Formula; Symmetry; Case; Functional; Remark; Result; experiment
Ag1 Nb1 Pt1 Rh1; I-4m2; -; r2SCAN+SOC; -; volume 15.6 Å³/atom; -
Bi2 O6 Te1; Ccce; -; DFT-PBEsol; -; formation enthalpy -1.13 eV atom⁻¹; -
H1 I1 O1 Th1; R-3m; -; DFT (LDA); -; lowest ω_opt(Γ) (< 0 if imaginary) 51.02 cm-1; -
Ir1 Si2; Cmce; -; PET-OMat-S (machine-learned potential); without LO-TO splitting; maximum zone-center phonon frequency (no LO-TO splitting) 462 cm-1; -
Ir1 Ni1 Pt2 Ta2 Zn2; C222; (001)-plane biaxial strain: -0.8%; DFT-PBEsol; -; "DOS within ~0.2 eV of EF 0.605 states/eV per atom; E_strained − E_unstrained 2.465 meV per atom; half-trace of the in-plane stress tensor (compression negative) -3.486 GPa"; -
As2 Co1 La1 Ni1; F222; -; MACE-MPA-0 (machine-learned potential); -; volume 17.3 Å³/atom; -
Mg2 O6 Sb1 Y1; R3; -; r2SCAN+D3(BJ); -; "lowest ω_opt(Γ) (< 0 if imaginary) 176.2 cm-1; average ε∞ 3.539; isotropically averaged refractive index n(λ → ∞) 1.881; Δn (ne − no) -0.028"; -
Cd1 P1 Sb1 Sr2; Cmc21; -; DFT-PBEsol; -; volume 29.2 Å³/atom; -
Fe5Ge; Cmmm; -; TM; -; "DOS within ~0.2 eV of EF 0.722 states/eV per atom; spin polarization P close to the Fermi level -16.07 %; maximum atom-resolved spin moment 2.505 μ_B"; -
IrPtCu; P4/nmm; -; hybrid DFT (HSE06); -; volume 13.7 Å³/atom; -
Ga2 S1 Se2; I41md; -; r2SCAN0; -; calculated band gap 3.77 eV; -
Ba2Pd2SiGe5; Amm2; -; DFT-PBEsol; -; "DOS within ~0.4 eV of EF 0.346 states/eV per atom; G_Hill 44.29 GPa; Hill-averaged Young's modulus 112.5 GPa; maximum zone-centre vibrational frequency of the computational cell 287.0 cm-1; energy of mixing ΔE_mix (reference states: BaPdSi3 and BaPdGe3, both in space group I4mm) 3.119 meV per atom; Hill-averaged Poisson ratio 0.271"; -
Cs1 O4 Rb2 Tc1; I-4; -; r2SCAN+D3(BJ); without LO-TO splitting; maximum zone-center phonon frequency (no LO-TO splitting) 803 cm-1; -
Ca2 Cd3 Se4 Te1; Cm; uniaxially strained by +2.25% along [100], zero transverse strain; DFT-PBEsol; without LO-TO splitting; maximum zone-center phonon frequency (no LO-TO splitting) 200 cm-1; -
Pt3 Ru1 Sr8; Pm-3m; -; MACE-MPA-0 (machine-learned potential); -; "aggregate compressional wave velocity VP 2.931 km/s; transverse wave speed cT in a polycrystalline solid 1.525 km/s; elastic-constant Debye temperature TD 156.6 K"; -
Ag1 Au2 Zn1; C2/m; -; hybrid DFT (HSE06); -; calculated band gap 0.00 eV; -
Cd2 Ge1 Se4; I-42m; (001) in-plane biaxial strain of +2.4%, no out-of-plane cell relaxation; DFT (r2SCAN); -; static dielectric constant ε0 9.9; -
Pb3 S1 Te3 Zn1; Amm2; -; DFT (r2SCAN); doubtful; directional harmonic mean hole mass ⟨1/mh*⟩⁻¹ 0.626 m_0; -
CsSiS3; P-1; +1.5% uniaxial strain along [100], other dimensions held; DFT-PBEsol; without LO-TO splitting; maximum zone-center phonon frequency (no LO-TO splitting) 544 cm-1; -
nickel germanate (Ni2GeO4); Fd-3m; (001)-plane biaxial strain: -2%; r2SCAN+rVV10; -; "maximum atom-resolved spin moment 1.669 μ_B; E_strained − E_unstrained 8.509 meV per atom; half-trace of the in-plane stress tensor (compression negative) -7.117 GPa"; unstrained Ni2GeO4 (spinel, Fd-3m): ordered moment 2.2 μB (for Ni, neutron diffraction)
Al1 B2 Ga1 N4; Amm2; (001)-plane biaxial strain: -1.6%; hybrid DFT (HSE06); -; calculated band gap 4.25 eV; -
Al1 Ge1 Zr1; P-62m; -; rSCAN; -; volume 17.6 Å³/atom; -
C14 Be2Mo; -; -; DFT (r2SCAN); -; volume 10.4 Å³/atom; -
C1 O1 Zr4; P2/m; -; DFT (r2SCAN); -; "DOS within ~0.2 eV of EF 0.850 states/eV per atom; G_Hill 53.96 GPa; Hill-averaged Young's modulus 144.1 GPa; Hill-averaged Poisson ratio 0.335; aggregate compressional wave velocity VP 5.777 km/s; transverse wave speed cT in a polycrystalline solid 2.877 km/s"; -